Calculated properties

Calculations on a hydroxyl's O at an O vacancy holding two H (charge +2) in amorphous In-Ga-Zn oxide (In:Ga:Zn = 5:1:3) with r2SCAN meta-GGA (remark: such values missed their lab check; a learned potential made the glass; some sites include a lasting rearrangement of the glass) yield a mean abs(C_Q) of ¹⁷O over 6 sites of 4.68 MHz, a lower end of the range of ¹⁷O C_Q magnitudes across 6 sites of 3.16 MHz, a ¹⁷O C_Q magnitude (max of 6 sites) of 5.96 MHz, a site-to-site variation in the absolute ¹⁷O quadrupole coupling constant C_Q (1σ, 6 sites) of 0.93 MHz, a mean magnitude of the nuclear quadrupole coupling constant C_Q of ¹⁷O over the 3 sites bonded to 3 In of 4.58 MHz and a site-averaged magnitude of C_Q for ¹⁷O coordinated to 1 In and 2 Zn (3 sites) of 4.79 MHz.
Calculations on the O atom (of those within 4 Å) whose 1s level changes most at an O vacancy holding one H (charge -1; with two electrons trapped on metals) in amorphous oxide of Ga and Zn in the atomic ratio 1:5 with LAK on r2SCAN geometries (remark: such values missed their lab check; a learned potential made the glass; some sites may ionize in a larger cell; some sites aren't minima in HSE06; most sites are probably less stable than at charge +1) yield a mean abs(C_Q) of ¹⁷O over 25 sites of 2.92 MHz, a lower end of the range of ¹⁷O C_Q magnitudes across 25 sites of 1.11 MHz, a ¹⁷O C_Q magnitude (max of 25 sites) of 5.13 MHz, a site-to-site variation in the absolute ¹⁷O quadrupole coupling constant C_Q (1σ, 25 sites) of 1.10 MHz, a site-averaged magnitude of C_Q for ¹⁷O coordinated to 1 Ga and 2 Zn (3 sites) of 4.05 MHz and a site-averaged magnitude of C_Q for ¹⁷O coordinated to 1 Ga and 3 Zn (9 sites) of 2.62 MHz.
With LAK on r2SCAN geometries, we obtain for a hydroxyl's O at interstitial H (charge -1; with two electrons trapped on metals) in non-crystalline In2O3 (remark: such values missed their lab check; a learned potential made the glass; most sites may ionize in a larger cell; some sites aren't minima in HSE06; most sites include a lasting rearrangement of the glass; most sites are probably less stable than at charge +1) a mean abs(C_Q) of ¹⁷O over 35 sites of 5.36 MHz, a lower end of the range of ¹⁷O C_Q magnitudes across 35 sites of 2.84 MHz, a ¹⁷O C_Q magnitude (max of 35 sites) of 7.26 MHz, a site-to-site variation in the absolute ¹⁷O quadrupole coupling constant C_Q (1σ, 35 sites) of 1.19 MHz, a mean magnitude of the nuclear quadrupole coupling constant C_Q of ¹⁷O over the 4 sites bonded to 2 In of 6.07 MHz and a mean magnitude of the nuclear quadrupole coupling constant C_Q of ¹⁷O over the 30 sites bonded to 3 In of 5.31 MHz.
With r2SCAN meta-GGA, we obtain for the O atom (of those within 4 Å) whose 1s level changes most at an O vacancy (charge 0) in amorphous oxide of Ga and Zn in the atomic ratio 1:2 (remark: such values missed their lab check; a learned potential made the glass; some sites include a lasting rearrangement of the glass) a mean abs(C_Q) of ¹⁷O over 28 sites of 3.60 MHz, a lower end of the range of ¹⁷O C_Q magnitudes across 28 sites of 1.29 MHz, a ¹⁷O C_Q magnitude (max of 28 sites) of 5.95 MHz, a site-to-site variation in the absolute ¹⁷O quadrupole coupling constant C_Q (1σ, 28 sites) of 1.24 MHz, a site-averaged magnitude of C_Q for ¹⁷O coordinated to 2 Ga and 1 Zn (6 sites) of 4.72 MHz and a site-averaged magnitude of C_Q for ¹⁷O coordinated to 1 Ga and 2 Zn (5 sites) of 4.42 MHz.
Calculations on the O atom (of those within 4 Å) whose 1s level changes most at an O vacancy holding two H (charge 0) in amorphous multicomponent oxide with In, Ga and Zn cations in a mole ratio of 2:1:2 with LAK on r2SCAN geometries (remark: such values missed their lab check; a learned potential made the glass; some sites include a lasting rearrangement of the glass) yield a mean abs(C_Q) of ¹⁷O over 7 sites of 2.80 MHz, a lower end of the range of ¹⁷O C_Q magnitudes across 7 sites of 2.14 MHz, a ¹⁷O C_Q magnitude (max of 7 sites) of 3.33 MHz and a site-to-site variation in the absolute ¹⁷O quadrupole coupling constant C_Q (1σ, 7 sites) of 0.42 MHz.
With HSE06 on r2SCAN geometries, we obtain for the O atom (of those within 4 Å) whose 1s level changes most at an O vacancy holding one H (charge +1) in amorphous multicomponent oxide with In, Ga and Zn cations in a mole ratio of 5:1:6 (remark: such values missed their lab check; a learned potential made the glass; some sites include a lasting rearrangement of the glass) a mean abs(C_Q) of ¹⁷O over 21 sites of 3.51 MHz, a lower end of the range of ¹⁷O C_Q magnitudes across 21 sites of 1.54 MHz, a ¹⁷O C_Q magnitude (max of 21 sites) of 6.71 MHz, a site-to-site variation in the absolute ¹⁷O quadrupole coupling constant C_Q (1σ, 21 sites) of 1.42 MHz, a site-averaged magnitude of C_Q for ¹⁷O coordinated to 2 In and 1 Ga (3 sites) of 4.73 MHz and a site-averaged magnitude of C_Q for ¹⁷O coordinated to 2 In and 1 Zn (3 sites) of 5.24 MHz.
Calculations on a hydroxyl's O at interstitial H (charge +1) in amorphous multicomponent oxide with In, Ga and Zn cations in a mole ratio of 2:2:1 with r2SCAN meta-GGA (remark: such values missed their lab check; a learned potential made the glass; some sites include a lasting rearrangement of the glass) yield a mean abs(C_Q) of ¹⁷O over 33 sites of 5.52 MHz, a lower end of the range of ¹⁷O C_Q magnitudes across 33 sites of 2.76 MHz, a ¹⁷O C_Q magnitude (max of 33 sites) of 7.32 MHz and a site-to-site variation in the absolute ¹⁷O quadrupole coupling constant C_Q (1σ, 33 sites) of 0.94 MHz.
Calculations on the O atom (of those within 4 Å) whose 1s level changes most at an O vacancy (charge +2) in amorphous In-Ga oxide (In:Ga = 2:1) with r2SCAN meta-GGA (remark: such values missed their lab check; a learned potential made the glass; some sites aren't minima in HSE06; some sites include a lasting rearrangement of the glass) yield a mean magnitude of the nuclear quadrupole coupling constant C_Q of ¹⁷O over the 5 sites bonded to 3 In of 5.26 MHz, a site-averaged magnitude of C_Q for ¹⁷O coordinated to 3 In and 1 Ga (6 sites) of 3.24 MHz and a site-averaged magnitude of C_Q for ¹⁷O coordinated to 1 In and 2 Ga (4 sites) of 5.68 MHz.
Calculations on the O atom (of those within 4 Å) whose 1s level changes most at an O vacancy holding two H (charge 0) in amorphous multicomponent oxide with In, Ga and Zn cations in a mole ratio of 1:2:1 with r2SCAN meta-GGA (remark: such values missed their lab check; a learned potential made the glass; some sites include a lasting rearrangement of the glass) yield a mean abs(C_Q) of ¹⁷O over 8 sites of 4.04 MHz, a lower end of the range of ¹⁷O C_Q magnitudes across 8 sites of 1.95 MHz, a ¹⁷O C_Q magnitude (max of 8 sites) of 5.90 MHz and a site-to-site variation in the absolute ¹⁷O quadrupole coupling constant C_Q (1σ, 8 sites) of 1.50 MHz.
With LAK on r2SCAN geometries, we obtain for the O atom (of those within 4 Å) whose 1s level changes most at interstitial H (charge -1) in amorphous multicomponent oxide with In, Ga and Zn cations in a mole ratio of 3:1:1 (remark: such values missed their lab check; a learned potential made the glass; some sites aren't minima in HSE06; some sites include a lasting rearrangement of the glass; most sites probably have a lower form) a site-averaged magnitude of C_Q for ¹⁷O coordinated to 3 In and 1 Zn (3 sites) of 3.49 MHz, a mean magnitude of the nuclear quadrupole coupling constant C_Q of ¹⁷O over the 5 sites bonded to 4 In of 2.46 MHz, a site-averaged magnitude of C_Q for ¹⁷O coordinated to 1 In and 2 Ga (3 sites) of 4.23 MHz and a size of the quadrupole coupling C_Q of ¹⁷O, mean over the 3 sites where it's bonded to 1 In, 1 Ga and 1 Zn of 4.22 MHz.
With HSE06 on r2SCAN geometries, we obtain for the O atom (of those within 4 Å) whose 1s level changes most at interstitial H (charge -1) in amorphous oxide of In and Ga in the atomic ratio 1:5 (remark: such values missed their lab check; a learned potential made the glass; some sites include a lasting rearrangement of the glass; most sites probably have a lower form) a mean abs(C_Q) of ¹⁷O over 32 sites of 5.21 MHz, a lower end of the range of ¹⁷O C_Q magnitudes across 32 sites of 2.36 MHz, a ¹⁷O C_Q magnitude (max of 32 sites) of 6.96 MHz, a site-to-site variation in the absolute ¹⁷O quadrupole coupling constant C_Q (1σ, 32 sites) of 1.22 MHz, a mean magnitude of the nuclear quadrupole coupling constant C_Q of ¹⁷O over the 14 sites bonded to 3 Ga of 5.60 MHz and a site-averaged magnitude of C_Q for ¹⁷O coordinated to 2 In and 1 Ga (3 sites) of 5.09 MHz.
Calculations on the O atom (of those within 4 Å) whose 1s level changes most at an O vacancy holding two H (charge 0) in amorphous multicomponent oxide with In, Ga and Zn cations in a mole ratio of 1:1:4 with r2SCAN meta-GGA (remark: such values missed their lab check; a learned potential made the glass; some sites include a lasting rearrangement of the glass) yield a mean abs(C_Q) of ¹⁷O over 6 sites of 2.49 MHz, a lower end of the range of ¹⁷O C_Q magnitudes across 6 sites of 1.99 MHz, a ¹⁷O C_Q magnitude (max of 6 sites) of 3.15 MHz and a site-to-site variation in the absolute ¹⁷O quadrupole coupling constant C_Q (1σ, 6 sites) of 0.45 MHz.
With r2SCAN meta-GGA, we obtain for a hydroxyl's O at interstitial H (charge +1) in amorphous In-Ga-Zn oxide (In:Ga:Zn = 10:1:1) (remark: such values missed their lab check; a learned potential made the glass; some sites aren't minima in HSE06; some sites include a lasting rearrangement of the glass) a mean magnitude of the nuclear quadrupole coupling constant C_Q of ¹⁷O over the 13 sites bonded to 3 In of 5.33 MHz.
Calculations on the O atom (of those within 4 Å) whose 1s level changes most at interstitial H (charge -1) in amorphous Ga-Zn oxide (Ga:Zn = 1:1) with LAK on r2SCAN geometries (remark: such values missed their lab check; a learned potential made the glass; some sites aren't minima in HSE06; some sites include a lasting rearrangement of the glass; most sites probably have a lower form) yield a mean abs(C_Q) of ¹⁷O over 34 sites of 3.69 MHz, a lower end of the range of ¹⁷O C_Q magnitudes across 34 sites of 1.75 MHz, a ¹⁷O C_Q magnitude (max of 34 sites) of 5.36 MHz, a site-to-site variation in the absolute ¹⁷O quadrupole coupling constant C_Q (1σ, 34 sites) of 1.01 MHz, a site-averaged magnitude of C_Q for ¹⁷O coordinated to 2 Ga and 1 Zn (9 sites) of 4.52 MHz and a site-averaged magnitude of C_Q for ¹⁷O coordinated to 2 Ga and 2 Zn (6 sites) of 2.89 MHz.
With HSE06 on r2SCAN geometries, we obtain for the O atom (of those within 4 Å) whose 1s level changes most at interstitial H (charge -1) in amorphous oxide of In and Zn in the atomic ratio 1:1 (remark: such values missed their lab check; a learned potential made the glass; some sites may ionize in a larger cell; some sites aren't minima in HSE06; some sites include a lasting rearrangement of the glass; most sites probably have a lower form) a mean abs(C_Q) of ¹⁷O over 29 sites of 3.75 MHz, a lower end of the range of ¹⁷O C_Q magnitudes across 29 sites of 1.42 MHz, a ¹⁷O C_Q magnitude (max of 29 sites) of 6.18 MHz, a site-to-site variation in the absolute ¹⁷O quadrupole coupling constant C_Q (1σ, 29 sites) of 1.31 MHz, a site-averaged magnitude of C_Q for ¹⁷O coordinated to 2 In and 1 Zn (4 sites) of 5.17 MHz and a site-averaged magnitude of C_Q for ¹⁷O coordinated to 2 In and 2 Zn (5 sites) of 2.93 MHz.
Calculations on the O atom (of those within 4 Å) whose 1s level changes most at an O vacancy holding one H (charge +1) in amorphous multicomponent oxide with In, Ga and Zn cations in a mole ratio of 1:1:2 with r2SCAN meta-GGA (remark: such values missed their lab check; a learned potential made the glass; some sites include a lasting rearrangement of the glass) yield a site-averaged magnitude of C_Q for ¹⁷O coordinated to 1 In and 2 Ga (3 sites) of 5.60 MHz and a size of the quadrupole coupling C_Q of ¹⁷O, mean over the 5 sites where it's bonded to 1 In, 1 Ga and 2 Zn of 2.79 MHz.